First-principles data

## Bi2TeO6 (space group P2_1/c, monoclinic)
r2SCAN results
root-mean-square displacement of bismuth atoms along a at 298 K: 0.093 Å
r.m.s. amplitude of vibration of bismuth parallel to the b axis at 298 K: 0.112 Å
square root of the c-axis mean-square displacement (MSD) of Bi at 298 K: 0.099 Å
root-mean-square displacement of tellurium atoms along a at 298 K: 0.075 Å
r.m.s. amplitude of vibration of tellurium parallel to the b axis at 298 K: 0.101 Å
square root of the c-axis mean-square displacement (MSD) of Te at 298 K: 0.090 Å

## La2Mo2O7 (space group I4_1/a, tetragonal)
r²SCAN+U results
square root of the c-axis mean-square displacement (MSD) of La at 298 K: 0.079 Å
La RMS displacement ⊥ c at 298 K: 0.080 Å
square root of the c-axis mean-square displacement (MSD) of Mo at 298 K: 0.056 Å
Mo RMS displacement ⊥ c at 298 K: 0.057 Å
square root of the c-axis mean-square displacement (MSD) of O at 298 K: 0.079 Å
O RMS displacement ⊥ c at 298 K: 0.078 Å